Computed values

* (100)-oriented Sm2Cr2C3 surface [#12], terminated by half a layer of C over Sm: DFT-r2SCAN shift of the outer C atoms toward the vacuum, relative to the slab midplane -0.27 Å
* BaCa5Te6 [C2/m], interstitial Ca: DFT-HSE06 (remark: further charges may be stable) (2+/1+) double donor level above the valence band 2.12 eV, (2+/1+) double donor level below the conduction band 0.14 eV, (1+/0) donor level above the valence band 2.22 eV, (1+/0) donor level below the conduction band 0.04 eV
* zinc selenide (ZnSe), tungsten dopant on a zinc site (WZn), at the defect's most favorable μ limit: r2SCAN with HSE06 band edges defect formation energy of the +4 charge state for EF at the valence band edge 1.65 eV, defect formation energy of the +3 charge state for EF at the valence band edge 1.21 eV, defect formation energy of the +2 charge state for EF at the valence band edge 1.02 eV, defect formation energy of the +1 charge state for EF at the valence band edge 2.27 eV, defect formation energy of the 0 charge state for EF at the valence band edge 4.25 eV, defect formation energy of the -1 charge state for EF at the valence band edge 7.19 eV
* (110)-oriented CoPt3 surface [#221], terminated by half a layer of CoPt over 2 Pt: DFT-r2SCAN vacuum work function 5.1 eV